Computed values

Within DFT (r2SCAN), μ-Ta$_{6}$Fe$_{7}$(0001) (top layer 2 Ta, then Ta and, on the other side, top layer Ta, then 3 Fe) is found to have a mean E$_{surf}$ of 3.05 J/m^2 and a mean direction-averaged surface stress (tensile positive) of 2.9 N/m. Within DFT (r2SCAN), AuCu3-type YPd$_{3}$(110) (top layer a half layer of Pd, then YPd) is found to have a γ$_{surf}$ of 1.63 J/m^2.